Calculated properties

amorphous gallium-zinc oxide (1:1 Ga:Zn), Ga atom (with a share of the trapped electrons; neighbours O at 1.83, 1.99 and 1.99 Å; nearest metal Zn at 2.52 Å; 3.05 Å from the defect) at interstitial H (charge -1; as a hydroxyl; nearest metals Zn at 2.3 Å, Zn at 2.5 Å, Zn at 2.6 Å, Zn at 2.6 Å and Ga at 2.8 Å); r²SCAN (remark: such values missed their lab check; a learned potential made the glass; metals trap two of the electrons); quadrupole coupling C_Q of ⁷¹Ga: -26.0 MHz; field-gradient asymmetry η: 0.38
4H-carborundum, interstitial fluorine complexed with silicon-site phosphorus, 4H polytype, charge +1, spin 1/2, on the quasi-cubic site of Si, about C1 symmetry, nucleus: Si with 4 C at 1.86 to 1.90 Å, 1.9 Å from the atom with the most spin; r2SCAN on HSE06 geometries (remark: this charge is never the stable one; the isotropic part lacks core polarization); isotropic ²⁹Si hyperfine coupling a: 13.6 MHz; axial ²⁹Si hyperfine coupling b (A∥ = a + 2b): 0.90 MHz
C in Fd-3m, Cr on C's site, charge 0, spin 1, about Td symmetry, nucleus: C with 4 C at 1.54 to 1.55 Å, 4.38 Å from the atom with the most spin, mean of 12 alike; PBEsol on HSE06 geometries; isotropic ¹³C hyperfine coupling a: 0.43 MHz; axial ¹³C hyperfine coupling b (A∥ = a + 2b): 0.23 MHz; net spin on the atom (in its Voronoi cell): 0.000 electrons
amorphous In-Ga-Zn oxide (In:Ga:Zn = 2:1:3), O atom (neighbours Ga at 1.92 Å (which has 4 O), In at 2.19 Å (6 O), In at 2.21 Å (5 O), In at 2.43 Å (6 O); 2.69 Å from the defect) at an O vacancy (charge +2; the missing O was bonded to 3 In and 1 Zn; nearest metals In at 2.2 Å, Zn at 2.4 Å, In at 2.4 Å, In at 2.5 Å and Zn at 2.8 Å); HSE06 ΔSCF on r2SCAN geometries (remark: not checked against measurements; a learned potential made the glass; without the cell's charged background, about 0.2 eV higher per unit of positive charge); core-level O 1s binding-energy shift (relative to its element's mean in the defect-free film): 0.74 eV
amorphous SiO2 film on amorphous InGaZnO4, In atom (bonded to 5 O at 1.96 to 2.47 Å; 5.2 Å from the defect's centre; 0.3 Å into the amorphous SiO2 from the interface) at an O vacancy with added N (charge +5; 0.9 Å into the amorphous InGaZnO4 from the interface) in a stack; r2SCAN ΔSCF on HSE06 geometries (remark: atoms' shifts narrowly missed their lab check; one small model of the interface; includes a wider rearrangement of the stack; an unsure alignment; atoms move off their sites); core-level In 3d binding-energy shift (relative to the same atom without the defect): 1.35 eV
bare rutile TiO2(110), ordered monolayer of the thiol C10H5F17S (R-SH → RS* + H*, R = 1H,1H,2H,2H-perfluorodecyl, H* on a surface anion), 3.49 molecules per nm², 2 per cell; optB88-vdW on rev-vdW-DF2 geometries (remark: not checked against measurements; sensitive to the slab's thickness; protons moved, so the layer isn't quite the equation's product); reaction energy per molecule (from the uncoated surface and the gas, negative if favourable): -2.06 eV
fcc nickel, magnesium-vacancy complex, at the global minimum of its migration energy profile; RPBE; local moment on the solute: -0.1 μB; change in the total moment from the defect: -2.4 μB
amorphous indium-gallium oxide (1:1 In:Ga), O atom (of a hydroxyl; neighbours In at 2.11 Å (which has 5 O), In at 2.12 Å (6 O); H at 0.973 Å; 0.97 Å from the defect) at interstitial H (charge +1; as a hydroxyl; nearest metals In at 2.7 Å, In at 2.7 Å, In at 2.8 Å, Ga at 3.0 Å and Ga at 3.4 Å); r2SCAN with half a core hole (remark: such values missed their lab check; a learned potential made the glass); shift of the onset of the O K-edge absorption (relative to the same atom without the defect): 2.41 eV; shift of the centroid of the O K-edge absorption (relative to the same atom without the defect): 1.46 eV
perovskite SrZrO3 supercell of 8 formula units with 2 Sr replaced by Bi and another 1 Sr removed, most favorable arrangement found, cell and ions relaxed, space group Pm, pseudo-cubic axes with a ≤ b ≤ c, monodomain fixed-strain response at 0 K; r2SCAN+rVV10 with PBEsol's Born charges and ε∞ (remark: this method missed its lab check; the cell is polar, so this may be a frozen ferroelectric's response); lowest principal static permittivity: 29.6; middle principal static permittivity: 39.0; highest principal static permittivity: 46.7
aqueous oxidation of the Si-B bond of SiF3-BH3⁻ (a cluster model of boron-doped silicon) by peracetic acid, multistep oxidation in 1 M etchant with 3 extra explicit solvent waters; ωB97M-V/C-PCM//B3LYP-D4 (remark: this method missed its lab check); Gibbs energy barrier at 25 °C (largest rise from the reactants or any minimum reached first): 125.5 kJ/mol; log10 of the Eyring rate per bond in s⁻¹ (25 °C, 1 mol/L of etchant): -9.2
clean C54-TiSi2(001), Si atom (bonded to 2 H and 2 N, and to Si and 2 Ti of the surface) of intact adsorbed SiH2(NHtBu)2, adsorbed at a surface density of 0.64 × 10¹⁴ per cm²; RPBE ΔSCF on r2SCAN+rVV10 geometries (remark: its lab check passed, but had no case like this; the thin slab distorts; the surface is metastable, as it has a lower form; at best metastable, as a reacted form is lower); core-level Si 2p3/2 binding energy (from the Fermi level, calibrated to one measured line): 101.25 eV; core-level Si 2p3/2 binding-energy shift (relative to the substrate's own line): 2.17 eV
bare (001) surface of monoclinic HfO2, F atom (bonded to B) of intact adsorbed BF3, adsorbed at a surface density of 0.95 × 10¹⁴ per cm²; PBEsol ΔSCF on r2SCAN+rVV10 geometries (remark: its lab check passed, but had no case like this; the surface is metastable, as it has a lower form; partly dissociated, with a bond stretched by over 18%; at best metastable, as a reacted form is lower; a bond of the surface opens); core-level F 1s binding energy (from the vacuum level of the adsorbate-free surface, calibrated to one measured line): 692.04 eV
Pt substituted at the Ta position in non-crystalline TaB2, arithmetic mean over sites; r²SCAN (remark: not checked against measurements; a learned potential made the glass); substitution energy (against bulk Pt and bulk Ta): 1.82 eV
β-trisilicon tetranitride, silicon-site carbon, net magnetization 1 μB (q = -1), 0 μB (q = -2); HISS + one-dimensional multiphonon theory with HSE06 coupling (remark: one charge is never the lowest (negative U); such values missed their lab check badly, and real capture can be far faster); direct multiphonon capture cross-section at 300 K (electron capture at charge -1): 1.5e-16 cm²
amorphous indium-zinc oxide (1:3 In:Zn), O atom (bonded to 1 In and 3 Zn; to 1 In and 4 Zn without the defect; 3.19 Å from the defect) at an O vacancy holding two H (charge 0; as two H on metals; the missing O was bonded to 1 In and 3 Zn; nearest metals In at 2.0 Å, Zn at 2.1 Å, Zn at 2.1 Å, Zn at 2.3 Å and In at 3.3 Å); HSE06 on r2SCAN geometries (remark: such values missed their lab check; a learned potential made the glass); quadrupole coupling C_Q of ¹⁷O: 2.93 MHz
CH3CH(CH3)NH* → CH3CH(CH3)N* + H* on the Ni/Si-terminated NiSi(010) surface (lattice parameters b < a < c); harmonic transition-state theory on RPBE//rev-vdW-DF2; log10 of the forward rate constant in s⁻¹ (200 °C): 3.3; log10 of the forward rate constant in s⁻¹ (300 °C): 5.1; log10 of the forward rate constant in s⁻¹ (400 °C): 6.3; log10 of the backward rate constant in s⁻¹ (300 °C, per site at unit coverages): 2.8
perovskite-type BaTiO3 in which calcium replaces 2 of the barium atoms and zirconium replaces 2 of the titanium atoms in 8 formula units, SG Cm, 1 SQS, stress = 0, pseudocubic a ≤ b ≤ c; LDA (remark: not checked against measurements); lattice constant a: 3.945 Å; lattice constant b: 3.945 Å; lattice constant c: 4.055 Å; volume per formula unit: 63.12 Å³; mean bond angle at the anions that join octahedra: 169.7 degrees; largest deviation of a cell angle from 90°: 0.2 degrees
amorphous InGaZnO4 with 6.9 OH per nm², loss peak (mostly the O-H stretch of OH bonded to Ga) in the infrared difference spectrum (after less before, reacting groups only, field normal to the surface, 20 cm-1 line width) of the step O-SnMe3* + H2O → O-SnMe2(OH)* + CH4 (earlier: SnMe4 binds at O-H and loses Me as CH4), 1.2 nm² cell; r2SCAN+rVV10 (remark: not checked against measurements; one small patch, and a learned potential made the glass; the product may have lower forms); infrared intensity lost (per cell, as that of one line of the same height): 5.6 km/mol
monoclinic zirconium(IV) oxide in P21/c, zirconium-site palladium, net magnetization 1 μB (q = +1), 0 μB (q = 0); r²SCAN (remark: the same atoms are lower as another defect; the host itself traps this carrier about as well; this method missed its lab check); transition level above valence band (+1/0): 0.02 eV; transition level below conduction band (+1/0): 4.14 eV
XeF2 over fluorinated c-In2O3(111) (bixbyite, 3.4 F_br per nm²), molecular adsorption, coverage 0.56 nm⁻²; HSE06-D3//r2SCAN+rVV10 (remark: not checked against measurements; at best metastable, as a reacted form is lower in r2SCAN+rVV10); adsorption energy (negative if bound): -0.82 eV
S vacancy near the a-Al2O3/monolayer-MoS2 interface, 1.5 Å into the monolayer MoS2 from interface 1, total charge +2, reaction: H in the S vacancy + H on a nearby anion → the vacancy + H2; HISS + transition-state theory with a kT/h prefactor (remark: one path at one site in one model; a lower spin state wasn't relaxed; not checked against measurements); log10 of the zero-point-corrected forward rate per second (at 125 °C): 4.7; log10 of the zero-point-corrected forward rate per second (at 400 °C): 8.3
a bilayer of GaSe-type Ga2SSe (S-Ga-Ga-Se from the bottom) on GaSe midway between AbbA BccB and AbbA CaaC stacking, sites lettered from the bottom, anions in capitals, strained to a common lattice; HSE06-D3(BJ) on r2SCAN+rVV10 geometries (remark: not checked against measurements); electrostatic potential step (vacuum above minus below): 215.5 mV
hydroxylated wurtzite ZnO(10-10), with 3.0 terminal OH, 3.0 bridging OH and 3.0 H2O per nm², surface O atom (bonded to Zn, and to Si of the adsorbate; accepting an H bond from O; level with the adsorbate-free surface's top heavy atom) beside the adsorbed product of the step O-H* + SiCl4 → O-SiCl3* + HCl, coverage 0.75 per nm²; r2SCAN+rVV10 (remark: the product may have lower forms); bond length O-Zn: 1.94 Å; bond length O-Si (to the adsorbate): 1.58 Å; hydrogen-bond length from H to its acceptor (accepted from O): 1.89 Å
N at the Σ17 (410)[001] symmetric tilt CSL boundary in fcc Cu, interstitial, 3.79 solute atoms/nm²; r2SCAN + Landauer transport (remark: this method missed its lab check on pure metals' clean boundaries; may not be converged); specific resistance added to the clean boundary's: 0.523 fΩ m²; specific resistance: 0.652 fΩ m²; mean electron reflection probability: 42.6 %; Landauer conductance per area: 0.6532 ×10¹⁵ S/m²
gaseous SbMe2(NiPr2), name: (diisopropylamido)dimethylantimony; ωB97M-V//ωB97X-D3(BJ) (remark: not checked against measurements; the ion is at best metastable); adiabatic ionization energy: 7.00 eV; adiabatic electron affinity: -0.63 eV; anion vertical detachment energy: 0.96 eV
adsorbed C atom on TiSi(210) with mixed Si–Ti termination, axes b < c < a, 1.0 C atoms/nm², most stable site; rev-vdW-DF2 (remark: this method missed its lab check on pure metals); adsorption energy (C taken from gaseous CH4 minus 2 H2, negative if exothermic): 2.14 eV
gas-phase ion-pair formation e⁻ + NbF5(NCMe) → NbF4(NCMe)⁺ + F⁻ + e⁻, NCMe: acetonitrile; PBE0-D3(BJ)//ωB97X-D3(BJ) (remark: not checked against measurements); thermochemical threshold energy at 0 K: 8.74 eV
amorphous indium-zinc oxide (1:2 In:Zn), O atom (bonded to 1 In and 3 Zn; 3.08 Å from the defect) at an O vacancy holding one H (charge -1; as H on metal; the missing O was bonded to 3 In and 1 Zn; nearest metals In at 2.2 Å, In at 2.2 Å, Zn at 2.3 Å, In at 2.3 Å and In at 3.1 Å); HSE06 on r2SCAN geometries (remark: such values missed their lab check; a learned potential made the glass; it may ionize in a larger cell; metals trap two of the electrons, and in HSE06 such forms are almost never as stable as charge +1); quadrupole coupling C_Q of ¹⁷O: -2.41 MHz
Ga-on-As substitution close to the Al2O3/In0.5Ga0.5As(001) interface, In0.5Ga0.5As cation-terminated, distance into In0.5Ga0.5As from interface 1 of 2.6 Å, interface 1 being the upper (001) face of In0.5Ga0.5As with cation termination, against Al2O3, neighbours 2 Ga + 2 In; HSE06 (remark: one site in one model; one charge is only metastable; includes a wider rearrangement of the stack; not converged with the cell's size; its depth differs with its charge; this method missed its lab check); transition level above valence band of amorphous Al2O3 (+1/0): 2.30 eV; transition level below conduction band of amorphous Al2O3 (+1/0): 3.13 eV
non-crystalline Zn2SiO4, reaction Zn-O + NH3 → Zn-NH2 + H-O of one molecule with one Zn-O bond, one 2.07 Å bond taken as typical, Zn (attacked, 4 O neighbours) and O (leaving, 1 Si and 3 Zn neighbours at 98°, 113° and 121° to the bond), molecule at the site, pre-reaction; r2SCAN+rVV10 (remark: a learned potential made the glass; other bonds change too); Bader charge of the attacked Zn: 1.26 e; Bader charge of the leaving O: -1.50 e; Bader charge of the molecule's N: -1.33 e; Bader charge of the transferred H: 0.48 e
bare Cu2O(111), surface Cu atom (bonded to O; 0.9 Å below the adsorbate-free surface's top heavy atom; one of 4 alike) beside reacted GaMe3 (split into C2H6Ga (on O) and CH3O (with O from the slab, with no bond to the surface)), coverage 0.81 per nm²; r2SCAN+rVV10 (remark: another termination may be more stable; the surface is metastable, as it has a lower form; includes a rearrangement of the slab; other products may be lower); bond length Cu-O: 1.86 Å
4H-SiC with SiO2 films on its polar faces, added P atom (bonded to 3 Si at 2.17 to 2.19 Å; 0.3 Å into the 4H-SiC from the interface at the C face (000-1) of 4H-SiC) at a C dangling bond (backed by three Si) with P in place of the C (charge 0; 0.3 Å into the 4H-SiC from the interface at the C face (000-1) of 4H-SiC) in a stack; PBEsol ΔSCF on HSE06 geometries (remark: atoms' shifts narrowly missed their lab check; one small model of the interface); core-level P 2p3/2 binding energy (from the valence band maximum of 4H-SiC, calibrated to one measured line): 127.61 eV